crystal	symmetry	system	functional	result
LaZnAl<sub>2</sub>Si	I4mm, #107	-	r2SCAN+SOC	DOS within ~0.2 eV of E<sub>F</sub> 0.470 states/eV per atom
NaMgLaAg	F-43m, #216	-	r²SCAN	DOS within ~0.2 eV of E<sub>F</sub> 0.902 states/eV per atom; ⟨v<sub>F</sub>⟩ 3.485 10⁵ m/s; polarization-averaged intraband plasma energy 3.875 eV; product of resistivity and electron mean free path, averaged over directions 13.41 10⁻¹⁶ Ω m²
VTi2SiC4	P3m1	-	OFR2	DOS within ~0.2 eV of E<sub>F</sub> 0.327 states/eV per atom
MoP<sub>2</sub> (molybdenum diphosphide)	Cmc2<sub>1</sub>, #36	-	r2SCAN+D3(BJ)-ATM	DOS within ~0.2 eV of E<sub>F</sub> 0.159 states/eV per atom
Ga<sub>4</sub>N<sub>2</sub>PAs	P3m1, #156	-	WC	DOS within ~0.2 eV of E<sub>F</sub> 0.064 states/eV per atom
Mn6SiGe2	P-62m	-	HSE06	DOS within ~0.2 eV of E<sub>F</sub> 0.332 states/eV per atom; spin polarisation of the electronic states near the Fermi level -18.64 %; largest on-site spin moment 4.166 Bohr magnetons
Zr<sub>3</sub>Zn<sub>2</sub>In	P4/mmm, #123	-	r2SCAN-L	DOS within ~0.2 eV of E<sub>F</sub> 0.876 states/eV per atom
Pt2AgAu	P2/m	+1% biaxial strain in the (001) plane	HSE06	DOS within ~0.2 eV of E<sub>F</sub> 0.348 states/eV per atom; ⟨v<sub>F</sub>⟩ 8.291 10⁵ m/s; strain energy E<sub>s</sub> 3.463 meV per atom; mean in-plane stress σ<sub>∥</sub> (positive = tensile) 3.060 GPa